Ti7Mo6 in R-3m, -0.75% isotropic strain within the (0001) plane
functional: DFT (r2SCAN)
lattice constant a: 5.108 Å
lattice parameter c: 28.63 Å
ρ: 7.014 g/cm^3
mean nearest-neighbor separation: 2.656 Å
smallest first-neighbour distance of titanium: 2.405 Å
largest Ti–ligand distance in the first coordination shell: 3.196 Å

HfAuAg in I4mm
functional: DFT (PBEsol)
remark: without LO-TO splitting
ω_max(Γ): 170 cm^-1

TaCo in P4/nmm
functional: DFT (r2SCAN)
ρ: 13.66 g/cm^3
mean nearest-neighbor separation: 2.598 Å
lattice constant a: 3.083 Å
lattice parameter c: 6.135 Å
⟨d⟩ from the Co site to its 14 NNs: 2.804 Å

strontium oxide (SrO) in P63/mmc, +2% isotropic strain within the (11-20) plane
functional: hybrid DFT (HSE06)
lattice strain perpendicular to the (11-20) planes: -1.112 %

Fe3CuO in Pm-3m
functional: DFT (r2SCAN)
c44: 43.97 GPa
largest single-site spin moment (m_max): 2.608 μ_B
polycrystalline Poisson's ratio ν (Hill average): 0.289
aggregate compressional wave velocity V_P: 5.128 km/s
transverse elastic wave velocity in the polycrystal: 2.793 km/s
Θ_D (elastic): 415.9 K

TaMo2 in Fd-3m
functional: DFT (PBEsol)
volume per atom: 16.6 Å³ per atom

B5P2BiSb2 in R3m
functional: DFT (r2SCAN)
lattice constant a: 3.561 Å
lattice parameter c: 43.66 Å
ρ: 5.907 g/cm^3
mean nearest-neighbor separation: 2.104 Å

K3GaP2 in C2/c
functional: LMBJ
remark: doubtful
orientationally averaged effective hole mass (harmonic average): 3.211 mₑ

Ge in P43212, +1% biaxial strain in the (001) plane, other dimensions held
functional: r2SCAN+rVV10
conduction-band effective mass: 0.09 mₑ
experiment: unstrained Ge (Fd-3m): electron mass = 0.082 m_e (light electrons (smaller of two masses))

WMoRuCo5 in C2, uniaxially strained by -1.6% along [010]
functional: hybrid DFT (HSE06)
theoretical E_gap: 0.00 eV

MgHgMn2Te4 in R3m
functional: hybrid DFT (HSE06)
remark: not the ground state
conduction-band effective mass: 0.10 mₑ

Ge3SSe3Te2 in P3m1, -3.6% biaxial strain in the (0001) plane
functional: r2SCAN+rVV10
theoretical E_gap: 0.00 eV

Ti3In in P4/mmm
functional: hybrid DFT (HSE06)
density of electronic states g(E) within roughly 0.2 eV on either side of the Fermi level: 0.688 states/eV per atom

Sc4SnPTe2 in P2/m
functional: DFT (r2SCAN)
⟨d⟩ from the P site to its 6 NNs: 2.709 Å

FeCoNi4 in C2/m
functional: DFT (PBEsol)
magnetic moment per atom: 1.10 μ_B/atom

Au2InSeS2 in Cc
functional: PET-OMAD-S (machine-learned potential)
remark: without LO-TO splitting
ω_max(Γ): 347 cm^-1

W4Cr9 in R-3m
functional: MACE-MPA-0 (machine-learned potential)
softest optical mode frequency at q = 0 (negative if unstable): 40.12 cm^-1

Nb2Pd2GeSi in Pmc21
functional: PET-OMat-S (machine-learned potential)
incompressibility: 182 GPa

TaRh2 in Cmmm
functional: WC
theoretical E_gap: 0.00 eV

La2NiO4 in I4/mmm
functional: DFT (r2SCAN)
enthalpy of formation: -2.97 eV/atom

Hf4FeCuP2 in Pm, uniaxially strained by +2% along [001]
functional: DFT (r2SCAN)
largest Hf–ligand distance in the first coordination shell: 3.033 Å
mean transverse normal strain: -0.565 %

TiFe2Al in P4/mmm
functional: DFT (PBEsol)
enthalpy of formation: -0.47 eV/atom

Co3Pd5 in P4/mmm, -1.5% biaxial strain in the (001) plane
functional: DFT (r2SCAN)
volume per atom: 13.4 Å³ per atom

Zr2CoSi2 in Immm
functional: DFT (r2SCAN)
enthalpy of formation: -0.87 eV/atom

B2CSe in I-42d
functional: DFT (PBEsol)
theoretical smallest direct gap: 0.578 eV

Mg5CoS6 in C2/m
functional: optB88-vdW
magnetic moment per atom: 0.24 μ_B/atom

HgMoF6 in P63/mmc
functional: rev-vdW-DF2
remark: doubtful
volume per atom: 18.4 Å³ per atom

InAl7As7P in Cm, at 6 GPa
functional: DFT (r2SCAN)
orientationally averaged effective hole mass (harmonic average): 0.324 mₑ

Fe2Ru9Au in P4/mmm
functional: PET-OMat-S (machine-learned potential)
incompressibility: 245 GPa

UIr3B2 in P6/mmm, uniaxially strained by +1.5% along [0001]
functional: OFR2
density of electronic states g(E) within roughly 0.2 eV on either side of the Fermi level: 0.706 states/eV per atom
spin polarization ratio near the Fermi energy: 64.33 %
largest single-site spin moment (m_max): 1.991 μ_B

sigma-Ta2Al, +2.4% isotropic strain within the (110) plane
functional: N12
density of electronic states g(E) within roughly 0.4 eV on either side of the Fermi level: 0.671 states/eV per atom

NbMoC2 in P-6
functional: r2SCAN+D3(BJ)-ATM
enthalpy of formation: -0.23 eV/atom